DD-RSH-CAM run on ordered In0.25Al0.75P (P-43m), Mo_Al center, alloy with an ordered atomic arrangement (remark: less sure for a partly filled d or f shell) finished: (+/0) thermodynamic transition level above the valence band edge = 1.24 eV, (+/0) thermodynamic transition level below the conduction band edge = 1.31 eV, (0/−) thermodynamic transition level above the valence band edge = 2.01 eV, (0/−) thermodynamic transition level below the conduction band edge = 0.54 eV
HISS + one-dimensional multiphonon theory with HSE06 coupling run on rutile stannic oxide (P4_2/mnm), Zn_Sn center, N↑ − N↓ equivalent to 3 μB at q = +1 and 2 μB at q = 0 (remark: the same atoms are lower as another defect; from an extrapolated curve; other routes probably dominate; such values missed their lab check badly, and real capture can be far faster) finished: direct multiphonon electron capture cross-section at 300 K, charge state +1 = 8.5e-21 cm²
PBEsol on HSE06 geometries run on HfZrO4 (Pc), F on O's site next to F on O's site, polar orthorhombic phase, Hf and Zr in alternate (001) planes, charge -1, spin 1/2, on the O site with 1 Hf and 2 Zr at a mean 2.11 Å and the O site with 1 Hf and 2 Zr at a mean 2.11 Å, about C1 symmetry, nucleus: F with 1 Hf at 2.19 Å, 2 Zr at 2.20 to 2.34 Å and 1 O at 2.49 Å, part of the defect, 2.2 Å from the atom with the most spin (remark: this charge is never the stable one; in a test radical the isotropic part was over 25% off the all-electron value) finished: Fermi contact hyperfine constant for ¹⁹F = 38.8 MHz, anisotropic ¹⁹F hyperfine constant b (A∥ = a + 2b) = 29.7 MHz
DD-PBE0 on HSE06 geometries run on zinc-blende SiGe (F-43m), Pt on Si's site, an ordered alloy, charge +1, spin 1/2, about C3v symmetry, nucleus: Ge with 4 Si at 2.40 to 2.41 Å, 6.12 Å from the atom with the most spin, mean of 3 alike (remark: sensitive to the k-mesh; the isotropic part lacks core polarization) finished: a_iso(⁷³Ge) = -4.29 MHz, anisotropic ⁷³Ge hyperfine coupling constant b (A∥ = a + 2b) = -0.88 MHz